1. Sb₂Se₂Te (R3̄m, No. 166), free-standing 2D crystal, 2 monolayers: r²SCAN+D4 calculated band gap 0.6 eV